Calculated properties

Ca$_2$N$_4$NaTc (Pmn2$_1$, No. 31)
functional: DFT-r2SCAN
splitting of the top two valence bands: 0.00 eV